Computed values

When intermetallic Ni4Ag3In3 [P-3m1, No. 164] is calculated with r²SCAN, the density of states within about 0.4 eV of the Fermi energy is 0.553 states/eV per atom. When the (001) facet of NaHF2 [Pnnm, No. 58] (5.2 Å thick film) is calculated with r²SCAN, the IP is 8.19 eV. We ran r²SCAN on LaBaAsSe [R3m, No. 160] and found that its average volume per atom is 33.2 A^3/atom. We ran PET-OMat-S (machine-learned potential) on the (110) surface of La4PdAg3 [P4/mmm] (13.2 Å film) and found that its γ_surf is 0.60 J m-2. We ran MS-B86bl on the (101) facet of intermetallic LuPb2 [I4/mmm, No. 139] (7.3 Å thick film) and found that its E_vac − EF is 3.39 eV. We ran PBEsol on Ti2CrIr [P4/mmm] and found that its density of states within about 0.4 eV of the Fermi energy is 0.739 states/eV per atom, its G_VRH is 97.24 GPa, its Young's modulus (Voigt–Reuss–Hill average) is 253.9 GPa, its C11 is 347.5 GPa, its C12 is 156.3 GPa and its C13 is 144.5 GPa. When the (010) facet of intermetallic Ba6PdAg5 [Cmmm, No. 65] (16.7 Å thick film) is calculated with MACE-MPA-0 (machine-learned potential), the γ_surf is 0.34 J m-2. We ran MACE-MPA-0 (machine-learned potential) on Ga_Ge (site 1 of 2) in ordered Ge1.5Si1.5N4 [P3, No. 143] (sublattice concentration 1/6) and found that its substitution energy E_sub is 0.25 eV. We ran PBEsol on intermetallic Sc3Ru2Co [Cmmm, No. 65] and found that its formation enthalpy is -0.46 eV atom⁻¹. We ran HSE06 on neutral Sc_Cu in intermetallic ScNi4Cu [F-43m, No. 216] (24-site supercell, all Δμ = 0 relative to the elemental phases) (remark: doubtful: it includes the strain energy of another functional's geometry) and found that its formation energy E_f is -1.48 eV. We ran PBEsol on palladium copper silver antimonide (Pd3CuAgSb) [Pm, No. 6] and found that its density of states within about 0.4 eV of the Fermi energy is 0.375 states/eV per atom and its E_mix (ref. Pd3Ag2Sb and Pd3Cu2Sb, both Cmmm) is 13.16 meV atom⁻¹. When the (11-20) surface of Ag4CuIn [P3m1] (5.9 Å film) is calculated with r²SCAN, the computed energy gap is 0.00 eV.